formula	space group	functional	calculated bandgap energy [eV]
InRb	R-3m	r²SCAN+rVV10	0.00
Ba<sub>3</sub>Mo<sub>2</sub>O<sub>9</sub>	R-3c	DFT-HSE06	4.22
As<sub>4</sub>Ga<sub>4</sub>SZn	R3m	DFT-HSE06	1.43
KVO<sub>2</sub>(SO<sub>4</sub>)·H<sub>2</sub>O	P2<sub>1</sub>/c	DFT-HSE06	4.82